| compound | space group | method | maximum site-projected spin moment [μ_B] |
|---|---|---|---|
| SrFe2O6 | P-31m | PBEsol+U | 2.989 |